Task: estimate the r2SCAN ΔSCF on r2SCAN+rVV10 geometries result for an O atom (bonded to C and Ru, and to Mo of the surface; one of 3 alike) of intact adsorbed Ru(acac)3 on clean (110) surface of molybdenum (surface coverage 0.65 nm⁻²) (remark: not checked against measurements; partly dissociated, with a bond stretched by over 18%; at best metastable, as a reacted form is lower).
Answer: core-level O 1s binding-energy shift (relative to O bonded to 2 H in gaseous H2O, after adding the adsorbate-free surface's work function) -3.74 eV, initial-state part of the O 1s shift (relative to O bonded to 2 H in gaseous H2O, after adding the adsorbate-free surface's work function) 1.69 eV and final-state (screening) part of the O 1s shift (relative to O bonded to 2 H in gaseous H2O, after adding the adsorbate-free surface's work function) -5.43 eV

Task: estimate the PBEsol ΔSCF on HSE06 geometries result for an O atom (bonded to 3 Al at 1.79 to 1.82 Å; 2.4 Å from the defect's centre; 5.0 Å into the amorphous Al2O3 from the interface) at an O vacancy (charge +2; 4.2 Å into the amorphous Al2O3 from the interface) in a stack of Al2O3 on In3GaZn2O8 (both amorphous) (remark: atoms' shifts narrowly missed their lab check; one small model of the interface; includes a wider rearrangement of the stack; an unsure alignment).
Answer: core-level O 1s binding-energy shift (relative to the mean line inside the amorphous Al2O3 without the defect) 0.98 eV, initial-state part of the O 1s shift (relative to the mean line inside the amorphous Al2O3 without the defect) 0.91 eV and final-state (screening) part of the O 1s shift (relative to the mean line inside the amorphous Al2O3 without the defect) 0.07 eV

Q: What does r2SCAN ΔSCF on r2SCAN+rVV10 geometries give for an O atom (bonded to H and C, and to Zn of the surface; donating an H bond to O) of intact adsorbed iPrOH on hydroxylated (0001) slab of wurtzite ZnO (bridging OH: 5.6 nm⁻²) (surface coverage 0.92 nm⁻²) (remark: not checked against measurements; the slab has an unscreened polarization field; at best metastable, as a reacted form is lower; a bond of the surface opens)?
A: The core-level O 1s binding-energy shift (relative to O bonded to H and C in gaseous iPrOH) is -3.19 eV, the initial-state part of the O 1s shift (relative to O bonded to H and C in gaseous iPrOH) is -0.99 eV and the final-state (screening) part of the O 1s shift (relative to O bonded to H and C in gaseous iPrOH) is -2.20 eV.

Q: What does RPBE ΔSCF on r2SCAN+rVV10 geometries give for an O atom (bonded to C, and to 2 Co of the surface) of intact adsorbed tBuCOOH on bare Co(0001) (coverage 1.19 per nm²) (remark: not checked against measurements)?
A: The core-level O 1s binding-energy shift (relative to O bonded to C in gaseous tBuCOOH, after adding the adsorbate-free surface's work function) is -0.39 eV.

Task: estimate the PBEsol ΔSCF on HSE06 geometries result for an O atom (bonded to 2 Si at 1.64 Å with an angle of 123°; 5.8 Å from the defect's centre; 3.8 Å into the amorphous SiO2 from the other interface) at interstitial H (charge +1; 3.1 Å into the amorphous SiO2 from the interface) in a stack of nitrided SiO2 on 4H-SiC(11-20) (remark: atoms' shifts narrowly missed their lab check; one small model of the interface).
Answer: core-level O 1s binding-energy shift (relative to the same atom without the defect) 0.43 eV, initial-state part of the O 1s shift (relative to the same atom without the defect) 0.43 eV and final-state (screening) part of the O 1s shift (relative to the same atom without the defect) 0.00 eV

Task: estimate the r2SCAN ΔSCF result for an O atom (neighbours Ga at 1.84 Å (which has 4 O), Ga at 1.87 Å (4 O), Ga at 1.88 Å (4 O); 2.55 Å from the defect) at an O vacancy (charge 0; the missing O was bonded to 3 Ga; nearest metals Ga at 1.4 Å, Ga at 1.7 Å, Ga at 2.4 Å, Ga at 3.5 Å and In at 3.6 Å) in amorphous In-Ga-Zn oxide (In:Ga:Zn = 1:4:1) (remark: not checked against measurements; a learned potential made the glass).
Answer: core-level O 1s binding-energy shift (relative to its element's mean in the defect-free film) 0.91 eV

Q: What does HSE06 ΔSCF on r2SCAN geometries give for an O atom (of a hydroxyl; neighbours Ga at 2.00 Å (which has 5 O), In at 2.19 Å (5 O), In at 2.40 Å (6 O); H at 0.986 Å; 0.99 Å from the defect) at interstitial H (charge +1; as a hydroxyl; nearest metals Ga at 2.5 Å, In at 2.6 Å, Ga at 2.6 Å, In at 2.7 Å and In at 2.9 Å) in amorphous InGaO_x (In/Ga = 1/2) (remark: a learned potential made the glass; without the cell's charged background, about 0.2 eV higher per unit of positive charge)?
A: The core-level O 1s binding-energy shift (relative to its element's mean in the defect-free film) is 1.71 eV.

Task: estimate the PBEsol ΔSCF on r2SCAN geometries result for an O atom (bonded to 2 Hf at 2.01 to 2.02 Å and 1 Ti at 2.13 Å; 2.9 Å from the defect's centre; 2.1 Å into the monoclinic HfO2(001) from the electrode's outer plane) at interstitial C (0.5 Å outside the electrode's outer plane) in a stack of monoclinic HfO2(001) between Ti3AlC(001) electrodes (remark: atoms' shifts narrowly missed their lab check; one small model of the interface; the stack's own moments are left out; the shift's zero is unsure by a few tenths of an eV).
Answer: core-level O 1s binding-energy shift (relative to the mean line 3 to 5.5 Å from the metal in the monoclinic HfO2(001) without the defect) -0.87 eV, initial-state part of the O 1s shift (relative to the mean line 3 to 5.5 Å from the metal in the monoclinic HfO2(001) without the defect) -0.50 eV and final-state (screening) part of the O 1s shift (relative to the mean line 3 to 5.5 Å from the metal in the monoclinic HfO2(001) without the defect) -0.37 eV

Task: estimate the r2SCAN ΔSCF on HSE06 geometries result for an O atom (bonded to 3 Hf at 2.06 to 2.19 Å; 3.7 Å from the defect's centre; 1.9 Å into the amorphous HfO2 from the interface) at a Ge dangling bond (backed by three Ge) (charge 0; spin moment 1 μB; 0.4 Å into the Ge from the interface) in a stack of HfO2/Ge(001) interface (remark: atoms' shifts narrowly missed their lab check; one small model of the interface; the mean of any spin-split line; includes a wider rearrangement of the stack).
Answer: core-level O 1s binding-energy shift (relative to the mean line inside the amorphous HfO2 without the defect) -0.67 eV

Q: What does r2SCAN ΔSCF on HSE06 geometries give for an O atom (bonded to 3 Si at 1.70 to 1.81 Å; 3.6 Å from the defect's centre; 3.6 Å into the amorphous SiO2 from the interface) at an O vacancy (charge +2; 2.9 Å into the amorphous SiO2 from the interface) in a stack of Al2O3 on SiO2 (both amorphous) (remark: atoms' shifts narrowly missed their lab check; one small model of the interface; includes this model's interface dipole)?
A: The core-level O 1s binding-energy shift (relative to the mean line inside the amorphous Al2O3 without the defect) is 3.93 eV.

Task: estimate the PBEsol ΔSCF on r2SCAN+rVV10 geometries result for an O atom (bonded to C and Hf, and to Zr of the surface; one of 2 alike) of intact adsorbed Hf(OMe)4 on hydroxylated (-111) face of monoclinic-phase ZrO2 bearing 4.5 bridging OH groups per square nanometer (surface coverage 0.75 nm⁻²) (remark: not checked against measurements; a bond of the surface opens).
Answer: core-level O 1s binding-energy shift (relative to O bonded to C and Hf in gaseous Hf(OMe)4) -0.67 eV

Task: estimate the r2SCAN ΔSCF on HSE06 geometries result for an O atom (bonded to 1 H at 0.97 Å and 1 Ga at 1.88 Å with an angle of 107°; bonded to the added H; 6.2 Å into the amorphous InGa3Zn2O8 from the interface) at an O vacancy with added 2 H (charge +4; 6.2 Å into the amorphous InGa3Zn2O8 from the interface) in a stack of HfO2 on InGa3Zn2O8 (both amorphous) (remark: atoms' shifts narrowly missed their lab check; one small model of the interface; includes a wider rearrangement of the stack; atoms move off their sites; the passivant doesn't stay bonded at the defect).
Answer: core-level O 1s binding-energy shift (relative to the same atom without the defect) 1.48 eV

Task: estimate the LAK ΔSCF on r2SCAN geometries result for an O atom (bonded to 2 Hf at 2.12 to 2.23 Å and 2 Zr at 2.20 to 2.33 Å; 3.2 Å from the defect's centre; 4.0 Å into the orthorhombic Hf0.5Zr0.5O2 from the electrode's outer plane that the polarization points towards) at interstitial O (1.9 Å into the orthorhombic Hf0.5Zr0.5O2 from the electrode's outer plane that the polarization points towards) in a stack of W(001)/o-Hf0.5Zr0.5O2/W(001) capacitor with an excess of 6.0 O/nm² (remark: atoms' shifts narrowly missed their lab check; one small model of the interface; the stack has a lower, rebuilt form; includes a wider rearrangement of the stack).
Answer: core-level O 1s binding-energy shift (relative to the same atom without the defect) -0.55 eV

Task: estimate the PBEsol ΔSCF on r2SCAN geometries result for an O atom (bonded to 1 Zr at 2.02 Å and 3 Ti at 2.09 to 2.11 Å; 3.0 Å from the defect's centre; 1.1 Å outside the electrode's outer plane that the polarization points towards) at interstitial N (1.4 Å outside the electrode's outer plane that the polarization points towards) in a stack of orthorhombic Hf0.5Zr0.5O2 between TiN(111) electrodes (remark: atoms' shifts narrowly missed their lab check; one small model of the interface; the stack's own moments are left out).
Answer: core-level O 1s binding-energy shift (relative to the same atom without the defect) -0.09 eV, initial-state part of the O 1s shift (relative to the same atom without the defect) -0.13 eV and final-state (screening) part of the O 1s shift (relative to the same atom without the defect) 0.04 eV

Q: What does r2SCAN ΔSCF give for Ca on Hf's site next to S on O's site in monoclinic HfO2 (P21/c) (charge 0, on the O site with 3 Hf at 2.04 to 2.14 Å, atom: O with 1 S at 1.70 Å, 2 Hf at 2.11 to 2.44 Å and 1 Ca at 2.24 Å, 1.7 Å from the defect) (remark: such values missed their lab check)?
A: The core-level O 1s binding-energy shift (relative to the same site in the perfect crystal) is 1.69 eV, the core-level O 1s binding-energy shift (relative to the mean over O's sites in the perfect crystal) is 1.44 eV, the initial-state part of the O 1s shift (relative to the same site in the perfect crystal) is 1.80 eV and the final-state (screening) part of the O 1s shift (relative to the same site in the perfect crystal) is -0.11 eV.

Task: estimate the r2SCAN ΔSCF on HSE06 geometries result for an O atom (bonded to 2 Ga at 1.85 to 1.89 Å and 1 Zn at 2.05 Å; 4.7 Å from the defect's centre; 1.0 Å into the amorphous InGa3Zn2O8 from the interface) at N on O's site with added H (charge 0; 1.0 Å into the amorphous InGa3Zn2O8 from the interface) in a stack of Al2O3 on InGa3Zn2O8 (both amorphous) (remark: atoms' shifts narrowly missed their lab check; one small model of the interface).
Answer: core-level O 1s binding-energy shift (relative to the same atom without the defect) 0.01 eV

Q: What does r2SCAN ΔSCF on r2SCAN+rVV10 geometries give for an O atom (in Cl2H2O2V; bonded to H and V; accepting an H bond from O; one of 2 alike) of the adsorbed product of the step O-VOCl2* + H2O → O-VCl2(OH)2* (earlier: VOCl3 binds at O-H and loses Cl as HCl) on OH-terminated α-cristobalite SiO2(101) bearing 4.9 single Si–OH groups per square nanometer (surface coverage 0.61 nm⁻²) (remark: not checked against measurements; the product may have lower forms)?
A: The core-level O 1s binding-energy shift (relative to O bonded to V in gaseous VOCl3) is -1.00 eV, the initial-state part of the O 1s shift (relative to O bonded to V in gaseous VOCl3) is -0.82 eV and the final-state (screening) part of the O 1s shift (relative to O bonded to V in gaseous VOCl3) is -0.18 eV.

Q: What does r2SCAN ΔSCF give for an O atom (neighbours Zn at 1.92 Å (which has 4 O), In at 2.05 Å (5 O), In at 2.07 Å (6 O); 3.07 Å from the defect) at interstitial H (charge -1; as H on metal; nearest metals In at 1.8 Å, In at 2.0 Å, Zn at 2.9 Å, Zn at 3.1 Å and In at 3.4 Å) in amorphous InZnO_x (In/Zn = 2/1) (remark: not checked against measurements; a learned potential made the glass; usually not the lowest form at this charge; without the cell's charged background, about 0.2 eV higher per unit of positive charge)?
A: The core-level O 1s binding-energy shift (relative to its element's mean in the defect-free film) is -0.54 eV.

Q: What does PBEsol ΔSCF on r2SCAN+rVV10 geometries give for an O atom (in C12H10Co2O6; bonded to C, and to 2 Al of the surface; one of 2 alike) of reacted dicobalt hexacarbonyl tert-butylacetylene (rearranged) on clean (111) surface of aluminum (surface coverage 0.91 nm⁻²) (remark: not checked against measurements; other products may be lower)?
A: The core-level O 1s binding-energy shift (relative to O bonded to C in gaseous CCTBA, after adding the adsorbate-free surface's work function) is -3.06 eV.

Q: What does PBEsol ΔSCF on r2SCAN geometries give for Sc on Hf's site next to Ti on Hf's site in HfZrO4 (Pc) (polar orthorhombic phase, Hf and Zr in alternate (001) planes, charge -1, atom: O with 1 Ti at 1.83 Å, 1 Zr at 2.23 Å and 1 Sc at 2.27 Å, 1.8 Å from the defect) (remark: such values missed their lab check)?
A: The core-level O 1s binding-energy shift (relative to the same site in the perfect crystal) is -0.21 eV and the core-level O 1s binding-energy shift (relative to the mean over O's sites in the perfect crystal) is -0.44 eV.

Q: What does PBEsol ΔSCF on HSE06 geometries give for an O atom (bonded to 2 Si at 1.61 to 1.62 Å with an angle of 141°; 2.0 Å from the defect's centre; 1.8 Å into the amorphous SiO2 from the interface) at a Si dangling bond (backed by two O and one Si) with added F (charge 0; 1.7 Å into the amorphous SiO2 from the interface) in a stack of SiO2/Si(110) interface (remark: atoms' shifts narrowly missed their lab check; one small model of the interface)?
A: The core-level O 1s binding-energy shift (relative to the same atom without the defect) is 0.18 eV, the initial-state part of the O 1s shift (relative to the same atom without the defect) is 0.13 eV and the final-state (screening) part of the O 1s shift (relative to the same atom without the defect) is 0.05 eV.

Q: What does HSE06 ΔSCF on r2SCAN geometries give for an O atom (neighbours Ga at 1.81 Å (which has 4 O), Ga at 1.97 Å (6 O), In at 2.16 Å (6 O)) in amorphous mixed oxide of indium, gallium and zinc in the atomic proportions 2:3:1 (pristine structure from quench run 4) (remark: not checked against measurements; a learned potential made the glass)?
A: The core-level O 1s binding-energy shift (relative to its element's mean in the defect-free film) is -0.50 eV.

Task: estimate the HSE06 ΔSCF result for an O atom (bonded to 3 Al at 1.74 to 1.96 Å; 2.8 Å from the defect's centre; 2.2 Å into the amorphous Al2O3 from the interface) at an O vacancy with added S (charge 0; 0.1 Å into the amorphous Al2O3 from the interface) in a stack of Al2O3 on InGaZn4O7 (both amorphous) (remark: atoms' shifts narrowly missed their lab check; one small model of the interface; includes a wider rearrangement of the stack).
Answer: core-level O 1s binding-energy shift (relative to the same atom without the defect) -0.54 eV

Task: estimate the HSE06 ΔSCF on r2SCAN+rVV10 geometries result for an O atom (in C8H20N2OTa; bonded to H and Ta, and to Ga of the surface) of the adsorbed product of the step O-Ta(NtBu)(NEt2)2* + H2O → O-Ta(NtBu)(NEt2)(OH)* + HNEt2 (earlier: Ta(NtBu)(NEt2)3 binds at O-H and loses NEt2 as HNEt2) on amorphous InGaZnO4 with 6.9 OH per nm² (coverage 0.86 per nm²) (remark: not checked against measurements; one small patch, and a learned potential made the glass; the surface is metastable, as it has a lower form; the product may have lower forms).
Answer: core-level O 1s binding-energy shift (relative to O bonded to 2 H in gaseous H2O) -3.02 eV